DFT results

| Formula | Symmetry | System | Method | Remark | Result |
|---|---|---|---|---|---|
| rhombohedral CdInPSe | R3m | holes in the valence band | r2SCAN + spin-orbit coupling | The undoped crystal's own electrons and holes change the coefficient by 10 μV/K or more up to 10¹⁸ per cm³ at 900 K, and the second set's often at heavier doping and lower temperature too. Those values hang on the gap, and on giving electrons and holes the same relaxation time. r2SCAN usually makes a gap too narrow. HSE06 gives these bands a gap of 1.29 eV | maximum PF/τ at room temperature with a Seebeck coefficient of at least 100 μV/K in magnitude 8.5 ×10¹⁰ W/(m K² s) |
| hexagonal LuNiAl | P6̄2m | - | DFT-r2SCAN | - | Tc with μ* = 0.10 0.68 K; Tc with μ* = 0.16 0.10 K |
| trigonal Sc₂GaF₉ | P3̄m1 | conduction electrons | HSE06 + spin-orbit coupling | The electrons are so heavy that they may hop rather than move in bands, which the calculation assumes | maximum PF/τ at room temperature 28 ×10¹⁰ W/(m K² s); maximum PF/τ at 600 K 36 ×10¹⁰ W/(m K² s); maximum PF/τ at 900 K 38 ×10¹⁰ W/(m K² s) |
| monoclinic CrP₂ | C2/m | conduction electrons | HSE06 + spin-orbit coupling | - | Seebeck coefficient at room temperature and a carrier concentration of 1e+18 cm⁻³ 16 μV K⁻¹; Seebeck coefficient at room temperature and a carrier concentration of 1e+19 cm⁻³ 16 μV K⁻¹; Seebeck coefficient at room temperature and a carrier concentration of 1e+20 cm⁻³ 16 μV K⁻¹; Seebeck coefficient at room temperature and a carrier concentration of 1e+21 cm⁻³ 7 μV K⁻¹ |
| Cd4TeSe3 | P-43m | - | r2SCAN+rVV10 and r2SCAN | - | mean LO phonon frequency ωLO 24 meV |
| tetragonal La₂Rh₂In | P4/mbm | - | DFT-r2SCAN | - | u_rms of La along c at 298 K 0.101 Å; rms vibrational amplitude of lanthanum in a direction perpendicular to c at 298 K 0.101 Å; u_rms of Rh along c at 298 K 0.131 Å; rms vibrational amplitude of rhodium in a direction perpendicular to c at 298 K 0.149 Å; u_rms of In along c at 298 K 0.128 Å; rms vibrational amplitude of indium in a direction perpendicular to c at 298 K 0.101 Å |
| rhombohedral Y₃VO₆ | R3̄ | calculated at 300 K | r2SCAN+U | - | single-grain lattice thermal conductivity κl (a axis, 100 nm grain) 3.6 W/(m·K); lattice thermal conductivity along the b axis within a single 100 nm grain 3.6 W/(m·K); lattice thermal conductivity along the c axis within a single 100 nm grain 3.2 W/(m·K) |
| monoclinic PbFe₃(P₂O₇)₂ | P2₁/c | - | DFT-HSE06 | - | electronic contribution to the dielectric constant 3.12; refractive index n 1.77; birefringence 0.031; sub-gap reflectivity R 0.077; high-frequency polarizability α∞ 26.0 Å³ per formula unit |